Crystal & Space group & Functional & Result \\
\hline
C₁₅H₉NO₃ & P1̄, No. 2 & r2SCAN+rVV10 shifted to the HSE06 gap & long-wavelength limit of the optical refractive index n∞ 1.96; ε_inf 3.83; index of refraction n for 589 nm light 2.07; optical anisotropy Δn in the long-wavelength limit 0.668; birefringence at 589 nm 0.826; Vd 9.5 \\
Y₂SCl₄ & C2/c, No. 15 & r2SCAN shifted to the HSE06 gap & long-wavelength limit of the optical refractive index n∞ 2.05; ε_inf 4.19; index of refraction n for 589 nm light 2.11; optical anisotropy Δn in the long-wavelength limit 0.064; birefringence at 589 nm 0.075; Vd 26 \\
SrBiPaO2 & I4mm & r2SCAN shifted to the HSE06 gap & long-wavelength limit of the optical refractive index n∞ 4.49; ε_inf 20.2; index of refraction n for 589 nm light 4.01; optical anisotropy Δn in the long-wavelength limit 1.673; birefringence at 589 nm 1.140; photon energy hν at the 1 per micron onset of direct absorption 0.54 eV \\
Tm₂S₃ & Pnma, No. 62 & r2SCAN shifted to the HSE06 gap & long-wavelength limit of the optical refractive index n∞ 2.66; ε_inf 7.05; index of refraction n for 589 nm light 2.93; optical anisotropy Δn in the long-wavelength limit 0.067; birefringence at 589 nm 0.128; photon energy hν at the 1 per micron onset of direct absorption 2.10 eV \\
Tl3WI2Br6 & P-1 & r2SCAN+U+rVV10 shifted to the HSE06 gap & long-wavelength limit of the optical refractive index n∞ 2.95; ε_inf 8.71; index of refraction n for 589 nm light 2.44; optical anisotropy Δn in the long-wavelength limit 1.142; birefringence at 589 nm 0.783; photon energy hν at the 1 per micron onset of direct absorption 0.46 eV \\
OsTc2O8 & P-3m1 & r2SCAN+rVV10 shifted to the HSE06 gap & long-wavelength limit of the optical refractive index n∞ 5.09; ε_inf 25.9; index of refraction n for 589 nm light 2.23; optical anisotropy Δn in the long-wavelength limit 2.464; birefringence at 589 nm 1.814; photon energy hν at the 1 per micron onset of direct absorption 0.59 eV \\
C₂H₅N₄O₃PZn & C2/c, No. 15 & r2SCAN+rVV10 shifted to the HSE06 gap & long-wavelength limit of the optical refractive index n∞ 1.67; ε_inf 2.79; index of refraction n for 589 nm light 1.70; optical anisotropy Δn in the long-wavelength limit 0.339; birefringence at 589 nm 0.367; Vd 39 \\
AuPS₄ & P1̄, No. 2 & r2SCAN+rVV10 shifted to the HSE06 gap & long-wavelength limit of the optical refractive index n∞ 2.44; ε_inf 5.96; index of refraction n for 589 nm light 2.71; optical anisotropy Δn in the long-wavelength limit 0.694; birefringence at 589 nm 0.968; photon energy hν at the 1 per micron onset of direct absorption 2.37 eV \\
CaCdAsH & R3̄m, No. 166 & r2SCAN shifted to the HSE06 gap & long-wavelength limit of the optical refractive index n∞ 2.87; ε_inf 8.26; index of refraction n for 589 nm light 3.37; optical anisotropy Δn in the long-wavelength limit 0.286; birefringence at 589 nm 0.550; photon energy hν at the 1 per micron onset of direct absorption 1.93 eV \\
PuTeBr & Cmcm, No. 63 & r2SCAN+rVV10 shifted to the HSE06 gap & long-wavelength limit of the optical refractive index n∞ 2.34; ε_inf 5.47; index of refraction n for 589 nm light 2.54; optical anisotropy Δn in the long-wavelength limit 0.285; birefringence at 589 nm 0.419; photon energy hν at the 1 per micron onset of direct absorption 2.36 eV \\
KAgF₃ & Pnma, No. 62 & r2SCAN shifted to the HSE06 gap & long-wavelength limit of the optical refractive index n∞ 2.13; ε_inf 4.54; index of refraction n for 589 nm light 2.68; optical anisotropy Δn in the long-wavelength limit 0.455; birefringence at 589 nm 0.878; photon energy hν at the 1 per micron onset of direct absorption 2.29 eV \\
SrCaCdAsP & Cmc2₁, No. 36 & r2SCAN+rVV10 shifted to the HSE06 gap & long-wavelength limit of the optical refractive index n∞ 2.95; ε_inf 8.68; index of refraction n for 589 nm light 3.48; optical anisotropy Δn in the long-wavelength limit 0.089; birefringence at 589 nm 0.269; photon energy hν at the 1 per micron onset of direct absorption 1.74 eV \\
SrGeSeO₆ & P3̄1c, No. 163 & r2SCAN shifted to the HSE06 gap & long-wavelength limit of the optical refractive index n∞ 1.80; ε_inf 3.25; index of refraction n for 589 nm light 1.83; optical anisotropy Δn in the long-wavelength limit 0.040; birefringence at 589 nm 0.044; Vd 49 \\
K₂TlVTe₄ & I4̄2m, No. 121 & r2SCAN+rVV10 shifted to the HSE06 gap & long-wavelength limit of the optical refractive index n∞ 2.85; ε_inf 8.12; index of refraction n for 589 nm light 4.40; optical anisotropy Δn in the long-wavelength limit 0.618; birefringence at 589 nm 2.559; photon energy hν at the 1 per micron onset of direct absorption 1.56 eV \\
Cs3Ag3Bi2 & R-3m & r2SCAN+rVV10 shifted to the HSE06 gap & long-wavelength limit of the optical refractive index n∞ 2.85; ε_inf 8.13; index of refraction n for 589 nm light 4.07; optical anisotropy Δn in the long-wavelength limit 0.152; birefringence at 589 nm 0.655; photon energy hν at the 1 per micron onset of direct absorption 1.89 eV \\
C₁₄H₁₉N₂O₂ & Cc, No. 9 & r2SCAN+rVV10 shifted to the HSE06 gap & long-wavelength limit of the optical refractive index n∞ 1.67; ε_inf 2.79; index of refraction n for 589 nm light 1.70; optical anisotropy Δn in the long-wavelength limit 0.251; birefringence at 589 nm 0.284; Vd 28 \\